crystal & symmetry & method & calculated energy gap [eV] \\
\hline
rhombohedral In4AuNi2 & No. 166 & LDA & 0.00 \\